With HSE06, we obtain for orthorhombic MnCs2Se2 (Ibam, No. 72) a calculated Eg (direct) of 2.43 eV.

With HSE06, we obtain for cubic AlRu6ZrC2 (Fm-3m, No. 225) an average volume per atom of 12.9 Å³/atom.

Calculations on CdBe2S3 (Cmc21) with HSE06 yield a calculated band gap Eg of 4.25 eV.

Calculations on K2SeS4 (C2/m) with HSE06+D3 yield an E_f of -0.70 eV/atom.

Calculations on orthorhombic Ta2Hf4RbN9 (Cmcm, No. 63) with r²SCAN yield a density ρ of 8.24 g/cc, an E_hull (compound itself excluded from the hull) of 41 meV atom⁻¹ and an atomization energy per atom of 6.87 eV/atom.

Calculations on Sr2YW2N6 (I4/mmm) with r²SCAN yield an average volume per atom of 14.1 Å³/atom.

With r2SCAN+rVV10, we obtain for triclinic Bi2Hg2PtPd (P-1, No. 2) a calculated band gap Eg of 0.00 eV.

Calculations on the (112) tetragonal GaCoNb4 surface (P4/mcc, No. 124) (non-spin-polarized) with r²SCAN yield a specific surface energy of 2.50 J/m^2.

Calculations on orthorhombic GaNiF7 (Pmma, No. 51) with r2SCAN+rVV10 yield an E_hull (compound itself excluded from the hull) of 48 meV atom⁻¹.

With r²SCAN, we obtain for rhombohedral CuLi4NaAs2 (R3m, No. 160) a density ρ of 3.75 g/cc and an E_hull (compound itself excluded from the hull) of 75 meV atom⁻¹.

With r²SCAN, we obtain for a neutral Bi vacancy in K3Bi3Se4S2 (P-3m1) a net moment change per monovacancy (ΔM_vac) of 1 μB.

Calculations on orthorhombic VCuS3 (Pnma, No. 62) with r²SCAN yield an E_f of -0.73 eV/atom.